{"formula": "AlB₃N₄", "sg": "Imm2", "case": "at p = 1.5 GPa", "xc": "PBE+D3(BJ)", "remark": "doubtful", "m_h* (harmonic average over directions) [m_e]": 1.109}
{"formula": "Mg2ZrTiO6", "sg": "P4/mmm", "xc": "rSCAN", "computed smallest direct gap [eV]": 1.738}
{"formula": "InGa₂P₃", "sg": "Cm", "xc": "DFT-r2SCAN", "m_h* (harmonic average over directions) [m_e]": 0.288}
{"formula": "NbMo₃S₈", "sg": "P6̄m2", "xc": "GFN1-xTB (tight binding)", "remark": "doubtful: it relaxed to a cell whose proportions differ from the given one's by over 8%", "cell volume per atom [Å³ per atom]": 17}
{"formula": "PtTa4C4Sn", "sg": "P3m1", "xc": "DFT-r2SCAN", "formation energy from the elements [eV per atom]": 0.0}
{"formula": "SnTaSe₂Te₂", "sg": "Cm", "xc": "r²SCAN+D3(BJ)", "remark": "doubtful: the average over energy may be far from the value at the Fermi level itself, and can even change the other way", "density of states within about 0.4 eV of the Fermi energy [states/eV per atom]": 0.508}
{"formula": "NiCu₂", "sg": "Fm3̄m", "xc": "DFT (LDA)", "computed bandgap [eV]": 0.0}
{"formula": "EuZn₂Ge₂", "sg": "P4/nmm", "case": "+3% biaxial strain parallel to (110)", "xc": "DFT-PBEsol", "cell volume per atom [Å³ per atom]": 20}
{"formula": "AlPt3", "sg": "Pm-3m", "xc": "MACE-MPA-0 (machine-learned potential)", "bulk modulus B [GPa]": 234}
{"formula": "GeSi₂N₄", "sg": "P2₁/m", "case": "+1.6% biaxial strain parallel to (001)", "xc": "DFT-PBE", "cell volume per atom [Å³ per atom]": 12}
{"formula": "zinc-blende Sn₀.₅Ge₀.₅", "xc": "DFT-PBE", "cell volume per atom [Å³ per atom]": 30}
{"formula": "HfTi₅N₆", "sg": "C2/m", "case": "+1.6% uniaxial strain parallel to [100]", "xc": "DFT-PBEsol", "density of states within about 0.4 eV of the Fermi energy [states/eV per atom]": 0.401, "strain energy E_s [meV per atom]": 3.308, "tension-positive uniaxial stress [GPa]": 7.080}